| Crystal | Symmetry | Case | Method | Result |
|---|---|---|---|---|
| alpha-terbium metaborate | - | - | r2SCAN | ρ 4.97 g/cm^3; ΔE vs. competing phases 26 meV/atom |
| AlLaN2 | P3121, trigonal | - | HSE06 | theoretical bandgap 3.63 eV |
| chalcopyrite CuBSe2 | - | - | r2SCAN | theoretical bandgap 1.70 eV |
| Lu3Se4 | I4/mmm, tetragonal | - | r²SCAN+rVV10, from the Fermi surface | average Drude plasma frequency 3.85 eV |
| SnRhHfLi | F-43m, cubic | - | r²SCAN+rVV10 | theoretical smallest direct band-gap energy Eg,dir 2.05 eV |
| Nb4SeS3 | P-6m2, hexagonal | (40-41) surface plane | PBEsol | surface energy γ 1.32 J m-2 |
| monoclinic zinc diarsenide | - | - | Boltzmann equation in r²SCAN | off-diagonal share of the lattice thermal conductivity at 300 K from r2SCAN Boltzmann transport 1.98 %; ratio of maximum to minimum directional lattice thermal conductivity at 300 K from the Boltzmann transport equation with the r2SCAN functional 1.31; minimum over directions of the lattice thermal conductivity κl at 300 K from r2SCAN Boltzmann transport 9.36 W/(m K); average relative linewidth ⟨Γ/ω⟩ at 300 K from the r2SCAN phonon Boltzmann equation 1.04 %; Tr(κL)/3 at 300 K from DFT (r2SCAN) and the Boltzmann transport equation 10.42 W/(m K) |
| TlNa3F6 | R3, rhombohedral | - | HSE06 | theoretical bandgap 5.47 eV |
| Ti2MgSc2LiB12 | P6mm, hexagonal | - | r2SCAN | formation energy per atom -0.69 eV/atom |
| Hg2Se | Cmcm, orthorhombic | (100) surface plane | r²SCAN+D4 | surface energy γ 0.22 J m-2 |
| HgMg4SiB4 | P-6m2, hexagonal | - | r2SCAN | magnetization M 0.00 μB/atom |
| Zr11Al9 | P-4 | - | a learned potential, on a structure that the potential relaxed and DFT didn't | volume of the MLFF-optimized structure without DFT optimization 19.85 Å³ per atom; MLIP formation energy (MLIP-relaxed structure, no DFT relaxation) -0.432 eV/atom; MLP-predicted formation energy with respect to competing phases for a structure relaxed by the MLP only, without DFT 58 meV/atom |